Compound, Space group, Theory, Remark, Result
"beryllium-doped GaP containing 25 mol% GaAs, with a dopant concentration of 10^17.25 cm⁻³, after growth in 10^−1 bar of hydrogen at 600 °C and anion share 0.4 followed by annealing at 475 °C", -, HSE (33% exact exchange) defect energies in mass action, an upper limit, decimal logarithm of the compensation charge density in cm⁻³ 12
monoclinic O5 P1 Sb1, No. 15, r2SCAN+rVV10, -, density ρ 4.49 g/cm3; energy relative to the most stable decomposition products -105 meV atom⁻¹; cohesive energy per atom 4.93 eV atom⁻¹
(2/3 ML H + 1/3 ML Cl)/Si(111) under an applied strain of −3%, -, DFT-PBEsol, -, ΔE_graft -0.236 eV per site
trigonal Bi1 I1 Si1, No. 156, r2SCAN+rVV10, -, net magnetic moment μ 0.00 μB per atom